DFT results

Formula & Symmetry & Method & Result \\
\hline
orthorhombic Fe2Li2Mo3O12 & Pbcn & r2SCAN+U & shear modulus μ 22 GPa; Young's modulus (Y) 60 GPa \\
(110)-oriented monoclinic Cu7N16Ta7TcZn surface & C2/m & DFT-r2SCAN & specific surface energy 1.4 J/m² \\
cubic GaLu2Pt & Fm-3m & DFT-r2SCAN & shear modulus μ 34 GPa; Young's modulus (Y) 92 GPa \\
trigonal AsLiO6Te & P-31c & r2SCAN+rVV10 & D_calc 5.16 g/cm3; formation energy ΔE_cp relative to the most competing phases 0 meV per atom; crystal binding energy relative to isolated atoms 4.13 eV/atom \\